First-principles data

Within LAK on r2SCAN geometries, a Zn atom (bonded to 4 O; to 6 O without the defect; 2.03 Å from the defect) at an O vacancy (charge 0; the missing O was bonded to 2 In and 2 Zn; nearest metals In at 1.4 Å, Zn at 2.0 Å, Zn at 2.0 Å, Zn at 3.3 Å and Ga at 3.3 Å) in a-InGaZnO4 cooled at a rate of 270 × 10¹² K/s (remark: such values missed their lab check; a learned potential made the glass; the structure isn't a minimum in HSE06; includes a lasting rearrangement of the glass) is found to have a ⁶⁷Zn C_Q of -9.1 MHz.